| Crystal | Symmetry | Theory | Bulk modulus B0 [GPa] |
|---|---|---|---|
| Br4 Cs1 K1 Pd1 | Pmmm | r²SCAN | 11 |